a free-standing (-201) film of 6 cation layers cut from β (C2/m) Ga2O3, indexed on a 12.2 × 3.0 × 5.8 Å cell, 2×1 cell, with 2 × (O replaced by NH) on each face per 45 Å² cell by r2SCAN+rVV10 (remark: not checked against measurements) -> surface stress f along the 6.08 Å cell axis (f > 0 for tension) -3.70 N/m, in-plane surface stress normal to the 6.08 Å lattice vector (positive = tensile) -3.13 N/m, absolute shear surface stress along the 6.08 Å lattice vector 0.01 N/m